Simulation summary

Formula; Space group; Case; Functional; Result; experiment
trigonal B4C16HfN16Zn; P-3m1; -; r2SCAN+rVV10; "D_calc 2.06 g/cm³; energy relative to competing phases 607 meV atom⁻¹; crystal binding energy relative to isolated atoms 5.99 eV/atom; total density of states (TDOS) at EF 0.08 per eV per atom"; -
monoclinic silver cadmium aluminum telluride (AgCdAlTe3); Cm; -; r2SCAN+rVV10; "D_calc 5.50 g/cm³; energy relative to competing phases 20 meV atom⁻¹; crystal binding energy relative to isolated atoms 3.04 eV/atom"; -
rock-salt GeTh; -; -; r²SCAN; "D_calc 8.95 g/cm³; energy relative to competing phases -157 meV atom⁻¹; crystal binding energy relative to isolated atoms 5.81 eV/atom; total density of states (TDOS) at EF 0.23 per eV per atom"; density = 9.15 g/cm³ (NaCl type, pycnometry)
tetragonal hafnium palladium phosphide (HfPd7P2); I4/mmm; -; r²SCAN; "D_calc 10.58 g/cm³; energy relative to competing phases 16 meV atom⁻¹; crystal binding energy relative to isolated atoms 4.85 eV/atom; total density of states (TDOS) at EF 0.36 per eV per atom"; -
cubic intermetallic La31Ti; Pm-3m; no spin; r²SCAN; "D_calc 6.27 g/cm³; crystal binding energy relative to isolated atoms 3.91 eV/atom; total density of states (TDOS) at EF 1.795 per eV per atom"; -
tetragonal cadmium beryllium sulfide (Cd4BeS5); I-4; -; r2SCAN+rVV10; "D_calc 4.60 g/cm³; energy relative to competing phases 21 meV atom⁻¹; crystal binding energy relative to isolated atoms 3.31 eV/atom"; -
trigonal Na2O3Se; P-3; no spin; r²SCAN; "D_calc 3.45 g/cm³; crystal binding energy relative to isolated atoms 3.76 eV/atom"; Na2O3Se (monoclinic, P21/c): density = 3.4 g/cm³
orthorhombic Cu2GeTe4Tl2; Ibam; -; r²SCAN; "D_calc 7.08 g/cm³; energy relative to competing phases 49 meV atom⁻¹; crystal binding energy relative to isolated atoms 2.94 eV/atom; total density of states (TDOS) at EF 0.16 per eV per atom"; -